Computed values

compound, symmetry, method, density of states at the Fermi energy [per eV per atom]
RhPt6Ga, Fmmm, DFT-r2SCAN, 1.13
orthorhombic BaCaGe4 (barium calcium germanide), Immm, DFT-r2SCAN, 0.37
monoclinic Sr-Mg-Ga compound SrMg3Ga, P21/m, DFT-r2SCAN, 0.47
trigonal Sc-Cu-Ga compound Sc3Cu2Ga, P-3m1, DFT-r2SCAN, 0.68
cubic Tm-Mg compound Tm5Mg24, I-43m, DFT-r2SCAN, 0.60
orthorhombic Y-Sc-Hf compound YSc3Hf, Pmma, DFT-r2SCAN, 1.23
tetragonal Sc-Ti-Zn compound ScTi3Zn4, P4/mmm, DFT-r2SCAN, 0.33
tetragonal Nb-V-Mo compound Nb6VMo, I4/mmm, DFT-r2SCAN, 1.11
tetragonal YPt3B (yttrium platinum boride), P4mm, DFT-r2SCAN, 0.17
monoclinic Co-Ga compound Co2Ga9, P21/c, DFT-r2SCAN, 0.23
Rh3IrIn4, P4/mmm, DFT-r2SCAN, 0.28
Ti5MnSn3, P63/mcm, DFT-r2SCAN, 0.82
orthorhombic Cu-Au-Ga compound Cu5Au6Ga, Immm, DFT-r2SCAN, 0.30
Sc6BiAs2Se3, C2/m, DFT-r2SCAN, 0.42
orthorhombic V5CP2, Pbam, DFT-r2SCAN, 0.68
Mn2CrVTe6, R3, r²SCAN+rVV10, 0.31